Computed values

[CCSD(T)//ωB97X-D3(BJ)] gas-phase ion-pair formation e⁻ + MoO2(OiPr) → MoO2⁻ + OiPr⁺ (rearranged) + e⁻ (remark: not checked against measurements; some of this molecule's thresholds have a large triples correction): thermochemical reaction threshold ΔE(0 K) = 8.31 eV
[PBE0-D3(BJ)//ωB97X-D3(BJ)] the gas-phase dissociative electron attachment e⁻ + Sc(OAc)3 → Sc(OAc)2 + OAc⁻ (remark: not checked against measurements): thermochemical reaction threshold ΔE(0 K) = 2.50 eV